ordered SnS₀.₆Te₀.₄ [Immm, #71] by PET-MAD-S 1.6 (machine-learned potential) -> lowest optical phonon at the zone centre (negative if imaginary) -123.5 cm⁻¹
Nb₃S₂Te₄ [P3m1, #156] by r²SCAN+SOC -> density of states within about 0.2 eV of the Fermi level 1.068 states/eV per atom
SrCaSiO₄ (calcium strontium orthosilicate) [Cmcm, #63] by rigid-ion Morse (force field) (remark: doubtful: it relaxed to a cell whose proportions differ from the given one's by over 8%; without LO-TO splitting) -> highest zone-center phonon 918 cm-1
La₂Pt₃RhSn₄ [P-4m2, #115], at 6 GPa by LAK -> calculated band gap 0.0 eV